Calculated properties

With LAK on r²SCAN geometries, we obtain for a Zn atom (neighbours O at 1.92, 1.95, 2.15 and 2.37 Å; nearest metal In at 2.81 Å; 1.94 Å from the defect) at an O vacancy with one H 2.8 Å away (charge 0; as H on metal; the missing O was bonded to 2 In, 1 Ga and 1 Zn; the metals nearest to the vacant site are In at 1.2 Å, Zn at 1.9 Å, Ga at 2.5 Å, In at 3.2 Å and Zn at 3.4 Å) in amorphous In-Ga-Zn-O (In:Ga:Zn = 1:3:6) (remark: not checked against measurements; a learned potential made the glass; it may ionize in a larger cell; the isotropic part lacks core polarization; this form is never the stable one in HSE06) a ⁶⁷Zn isotropic hyperfine parameter A_iso of 125 MHz, a smallest-magnitude principal component of the zinc-67 hyperfine interaction of 117 MHz, an intermediate-magnitude principal value of the ⁶⁷Zn hyperfine tensor of 121 MHz and a zinc-67 principal hyperfine parameter A of largest magnitude of 137 MHz.
Calculations on a bilayer of GaSe-type GaInTe2 (Te-Ga-In-Te from the bottom) in AbbA AccA stacking (stacking listed bottom to top, anions in uppercase) with r²SCAN+rVV10 (remark: not checked against measurements) yield an energy relative to AbbA BaaB stacking of 88.37 meV per unit cell, a vdW gap d_vdW (atomic plane to atomic plane) of 4.276 Å and a potential step ΔV (upper minus lower vacuum) of -208.3 mV.
With r2SCAN, we obtain for a Ga atom (bonded to 4 O at 1.80 to 1.89 Å) in amorphous In-Ga-Zn-O (In:Ga:Zn = 1:4:1) (pristine structure from quench run 5) (remark: such values missed their lab check; a learned potential made the glass; the sign means little, as η is near 1) a ⁷¹Ga quadrupolar coupling constant C_Q of 19.5 MHz and a η (EFG) of 0.93.
With HSE06 on r²SCAN geometries, we obtain for an O atom (bonded to 1 In and 3 Zn at 1.96 to 2.03 Å) in amorphous oxide of In and Zn in the atomic ratio 5:1 (pristine structure from quench run 6) (remark: such values missed their lab check; a learned potential made the glass) a ¹⁷O quadrupolar coupling constant C_Q of 2.92 MHz.
With HSE06, we obtain for an O vacancy near the interface of amorphous Al2O3 on amorphous SiO2 (0.9 Å into the amorphous SiO2 from interface 1, total charge 0, reaction: Si-Si + H2O → Si-OH + H-Si) (remark: one path at one site in one model; an end point may not be fully relaxed; the path dips below its end; the products have a lower arrangement; not checked against measurements) a reaction energy of 0.75 eV.
With r²SCAN+rVV10, we obtain for the band of the bend of NH bonded to Mo and N (mixed with the motion of the slab's own bonds; the lower in wavenumber of 2 such; 2 modes per cell) at the reacting site after the step N-MoF5* + N2H4 → N-MoF4(NHNH2)* + HF (earlier: MoF6 binds at N-H and loses F as HF; one surface proton had also moved) on β-Si3N4(0001) with NH2 and NH coverages of 6.0 and 6.0 nm⁻² (cell area 1.5 nm²) (remark: the product may have lower forms; less sure, as it couples to atoms that were held) a proportion of the band due to the named motion of 34 %.
Calculations on one H2 molecule on free-standing monolayer 1H-WS2 with a vacancy of one W and three of its S neighbours (cut from the upper face) (in its physisorption well on the upper side) with HSE06-D3(BJ) on r²SCAN+rVV10 geometries (remark: the defect has reconstructed, with an atom moved to another site; the molecule can also react with the sheet) yield a computed band gap at Γ for a periodic sheet of 77 atoms of 1.38 eV.
Calculations on a Cl atom (in Cl4Ta; bonded to Ta) of reacted TaCl5 (split into Cl4Ta (on W) and Cl (on W)) on pristine tungsten (110) substrate (adsorbed at an areal density of 0.88/nm²) with RPBE ΔSCF on r²SCAN+rVV10 geometries (remark: not checked against measurements; other products may be lower) yield a ΔE_B(Cl 2p3/2) + Φ(adsorbate-free surface), relative to the average over 5 Cl bonded to Ta in gaseous TaCl5 of -2.69 eV.
With PBEsol ΔSCF on r²SCAN+rVV10 geometries, we obtain for an S atom (in F3S, which has no bond to the surface; bonded to 3 F) of reacted SF6 (split into F3S (with no bond to the surface) and 3 × F (on Ga)) on pristine GaAs (110) facet (adsorbed at an areal density of 0.74/nm²) (remark: its lab check passed, but had no case like this; other products may be lower; less sure, as electrons probably drifted into a level that the hole pulls down; a charge-transfer final state, so the main line may lie higher; functionals disagree widely) a S 2p3/2 binding energy (referenced to the vacuum level of the adsorbate-free surface, calibrated to one measured line) of 174.06 eV.
Calculations on CH3 adsorbed on Ru(0001) precovered with 1.3 (Cp) per nm² (1.59 nm² cell) with optB88-vdW//rev-vdW-DF2 (remark: the same calculation in rev-vdW-DF2 missed its lab check on clean surfaces) yield an energy of adsorption (negative = exothermic) of -2.25 eV.
Calculations on the reaction Ni(iPr-amd)2* → Ni(iPr-amd)* + iPr-amd* on Ni/Si-terminated NiSi(111) precovered with 2.6 H per nm² (1.54 nm² cell, iPr-amd: N,N'-diisopropylacetamidinate) with rev-vdW-DF2 (remark: the layer rearranges into a higher form than its reference, and a lower one may exist) yield a ZPE correction to the forward barrier of -0.02 eV.
With r2SCAN, we obtain for an H atom (of a hydroxyl; nearest O at 0.986 and 2.04 Å; its O has In at 2.14 Å (which has 5 O), In at 2.37 Å (6 O), In at 2.43 Å (5 O)) at interstitial H (charge +1; as a hydroxyl; nearest metals In at 2.5 Å, In at 2.6 Å, In at 2.8 Å, In at 2.9 Å and Ga at 3.1 Å) in amorphous In-Ga-Zn-O (In:Ga:Zn = 2:3:1) (remark: such values missed their lab check, which had only other elements; a learned potential made the glass) a ²H QCC (C_Q) of 0.235 MHz and a η (EFG) of 0.04.
With r²SCAN+rVV10, we obtain for the reaction HCl(g) → Cl(surface) + 1/2 H2(g) on initially clean diamond(100)-(2×1) with symmetric dimers after adsorption of 7.9 Cl atoms per nm² (1.01 nm² surface cell) (remark: this method missed its lab check on metals; r2SCAN+rVV10's magnetism here may be an artefact) an average reaction energy from zero to this coverage of -1.21 eV.
Calculations on an O atom (bonded to 4 In; 3.54 Å from the defect) at interstitial H (charge +1; as a hydroxyl; nearest metals Ga at 2.4 Å, In at 2.6 Å, In at 2.6 Å, In at 2.7 Å and In at 2.9 Å) in amorphous oxide of In and Ga in the atomic ratio 1:1 with r2SCAN (remark: such values missed their lab check; a learned potential made the glass) yield a ¹⁷O quadrupolar coupling constant C_Q of 1.56 MHz and a η (EFG) of 0.85.
Calculations on interstitial Al in RhSi [Pnma] with optB86b-vdW on r²SCAN geometries (remark: not checked against measurements; it pushes an atom of Si off its site) yield a dissolution energy of Al, referenced to bulk Al of 1.89 eV.
With PBE0-D3(BJ)//ωB97X-D3(BJ), we obtain for the product complex of the gas-phase abstraction MoH2(EtCp)2 + OH → MoH2(cyclo[C(CHCH3)CHCHCHCH])(EtCp) + H2O (doublet state) (remark: not checked against measurements) an enthalpy minus the summed enthalpies of the isolated reactants, all at 298 K of -145.6 kJ mol⁻¹.
With binary-encounter-Bethe (BEB) theory on Hartree-Fock orbitals with an ωB97M-V threshold, we obtain for gaseous Ge(Me-amd)2 (name: bis(N,N'-dimethylacetamidinato)germanium) (remark: not checked against measurements) a total electron impact ionisation cross-section at 8 eV of 0.273 Å², a total electron impact ionisation cross-section at 10 eV of 1.43 Å², a total electron impact ionisation cross-section at 12 eV of 2.79 Å², a total electron impact ionisation cross-section at 15 eV of 5.42 Å², a total electron impact ionisation cross-section at 20 eV of 11.9 Å² and a total electron impact ionisation cross-section at 30 eV of 21.9 Å².
Calculations on the reaction Ru(Me-amd)2(CO)2* → Ru(Me-amd)(CO)2* + Me-amd* on Al-terminated RuAl(100) precovered with 1.9 CH3CH(CH2)CH3 per nm² (1.61 nm² cell, Me-amd: N,N'-dimethylacetamidinate) with rev-vdW-DF2 (remark: the barrier may be far too high, as the path may not begin at the reactant's lowest pose; DFT didn't follow the whole path) yield a Ru–N distance in the transition state, breaking bond of 2.46 Å, a TS imaginary mode frequency with a frozen slab (absolute value) of 56 cm⁻¹, a q_Bader(ads) at the TS of -1.83 e and a ZPE correction to the forward barrier of 0.03 eV.
With r²SCAN+rVV10//rev-vdW-DF2, we obtain for *NiCl2 + *H → *NiCl + *HCl on Ni(111) (remark: the same calculation in rev-vdW-DF2 missed its lab check; the saddle is only one stage's, and another may be higher; DFT didn't follow the whole path) a transition-state energy relative to the separately adsorbed reactants of 2.10 eV.
With r²SCAN ΔSCF on HSE06 geometries, we obtain for an O atom (bonded to 2 Ga at 1.82 to 1.97 Å and 1 Al at 1.84 Å; 1.8 Å from the defect's centre; 0.3 Å into the amorphous Al2O3 from the interface) at a Ga dangling bond (backed by two As and one O) (charge +1; 0.9 Å into the GaAs from the interface) in a stack of overlayer of Al2O3 on (001)-oriented GaAs terminated by gallium atoms (remark: atoms' shifts narrowly missed their lab check; one small model of the interface) a ΔBE (O 1s, same atom, with defect minus without) of 0.61 eV.
Calculations on platinum substituting for silicon in 3C-SiC (3C polytype, charge 0, spin 1, about Cs symmetry, nucleus: C with 3 Si at 1.84 to 1.88 Å and 1 Pt at 2.05 Å, 2.05 Å from the atom with the most spin) with HSE06 (remark: the ground state is unsure) yield a principal ¹³C hyperfine coupling constant of smallest magnitude of 0.65 MHz, a principal ¹³C hyperfine coupling constant of intermediate magnitude of 5.29 MHz, a largest-magnitude principal component of the carbon-13 HFC tensor of 28.8 MHz and a core-polarization contribution to the ¹³C isotropic hyperfine coupling constant of -11.3 MHz.
Calculations on interstitial Mn in organosilicate glass (SiCOH) with a CH3/Si ratio of 2/3 (net charge +1, Fermi energy at midgap, cell average over ground-state sites) with r²SCAN+rVV10 on r²SCAN geometries (remark: not checked against measurements; the glass is a bond-switching model) yield a heat of solution relative to bulk Mn of 2.15 eV and a solution energy with a gas-phase Mn atom as reference of -1.31 eV.
With optB88-vdW on rev-vdW-DF2 geometries, we obtain for an ordered monolayer of the amine C10H6F17N (R-NH2 → RNH2*, R = 1H,1H,2H,2H-perfluorodecyl) on bare tetragonal SrTiO3(001), SrO-ended (remark: not checked against measurements; a small difference, which magnifies errors) an incremental reaction energy per added molecule (1.65 → 2.20 nm⁻², negative if exothermic) of -1.5 eV and an incremental reaction energy per added molecule (2.20 → 3.30 nm⁻², negative if exothermic) of -1.8 eV.
Calculations on Si-Si scission by HF2⁻(aq) (Si model cluster: SiF3-SiH(SiH3)2) (extra explicit waters: 3, etchant: 1 M, mechanism: associative) with r²SCAN-D4/SMD//B3LYP-D4 (remark: this method missed its lab check; in ωB97M-V/SMD it lies below a neighboring minimum, so is no barrier from that side) yield a ΔG at 25 °C from the separated reactants to the first transition state (Si–F bond formation with hydrogen transfer) of 20.6 kJ mol⁻¹.
With r²SCAN+rVV10//rev-vdW-DF2, we obtain for Ni(CH2CHCH2)Cp adsorbed on Ni-terminated δ-Ni2Si(100) (axes b < a < c) precovered with 13.4 Si per nm² (surface cell area 1.05 nm²) (remark: the same calculation in rev-vdW-DF2 missed its lab check on clean surfaces) an energy of formation relative to gaseous CpNi(C3H5) of -2.60 eV.
Calculations on sodium substituting for silicon in cubic Ni3Si [Pm-3m, cubic] with optB86b-vdW on r²SCAN geometries (remark: not checked against measurements) yield a heat of solution of sodium (references: bulk Na and bulk Si) of 3.90 eV.
With harmonic transition-state theory on rev-vdW-DF2, we obtain for the reaction ScCp2Cl* + SiH3* → ScCp2* + SiH3Cl* on Sc/Si-terminated ScSi(010) (axes c < a < b) (remark: this method missed its lab check on barriers) a log10 of the forward rate constant in s⁻¹ at 200 °C, per site at unit coverages of -4.6, a log10 of the forward rate constant in s⁻¹ at 300 °C, per site at unit coverages of -1.8, a log10 of the forward rate constant in s⁻¹ at 400 °C, per site at unit coverages of 0.1 and a log₁₀(k_−1/s⁻¹), reverse step, per site with θ = 1 for each reacting adsorbate, T = 300 °C of 10.6.
With HSE06 (partly with r²SCAN force constants) + T-matrix, we obtain for arsenic substituting for aluminum in corundum (Al2O3) (neutral charge state) (remark: not checked against measurements) a minimum resonant phonon-scattering frequency, sharp or broad, from the phase shifts δ(ω) of 4.8 THz.
With PBEsol on HSE06 geometries, we obtain for an O vacancy (charge 0; 2.2 Å into the amorphous SiO2 from the SiO2/HfO2 interface nearest the channel's upper face; nearest its centre are Si at 1.3 Å, Hf at 1.9 Å and O at 2.6 Å) in a stack of HfO2/SiO2 gate stack on Si(110) (remark: atoms' shifts narrowly missed their lab check; one small model of the interface) a defect-induced ΔE_B(Si 2p) (initial state, one atom 3.9 Å from the defect center, lower of 2 distinct values there) of -0.17 eV and a defect-induced Si 2p BE shift without final-state effects (one atom 3.9 Å from the defect center, higher signed value of the 2 site types there) of 0.05 eV.
With PBE0-D3(BJ)/SMD//B3LYP-D4, we obtain for the aqueous oxidation of the Al-P bond of AlCl2(H2O)-PH2 (a cluster model of AlP) by Br2 (3 further explicit waters, etchant at 1 mol/L, multistep oxidation) (remark: this method missed its lab check; no saddle was found, so a constrained structure stands in for it; includes the metal's uptake of water; the metal may hold too few waters) a relative Gibbs free energy of TS1 vs. separated reactants (P–Br formation with Br–Br cleavage, 25 °C) of -5.9 kJ mol⁻¹.
Calculations on the aqueous conversion of [Pb(C2H3O2)(OH)(H2O)] (roughly seesaw, singlet, ligand bound by 2 carboxyl O) to [Pb(C2H3O2)(OH)] (trigonal pyramidal, singlet, ligand bound by 2 carboxyl O) (balanced by liquid water; ligand, in any protonation state: acetate) with PBE0-D3(BJ)/SMD//B3LYP-D4 with no outer waters (remark: not checked against measurements) yield a standard Gibbs energy difference (products − reactants) at 25 °C of -2.3 kJ mol⁻¹.
Calculations on the reaction TiCl4 → TiCl3* + Cl* (dissociative adsorption) on bare m-HfO2(-111) (1.31 nm² supercell) with r²SCAN+rVV10 yield a TS bond length of the new Ti-O bond of 2.11 Å, a TS bond length of the new Cl-Hf bond of 2.50 Å and a saddle-point distance R(Ti···Cl) of the bond broken in the reaction of 3.58 Å.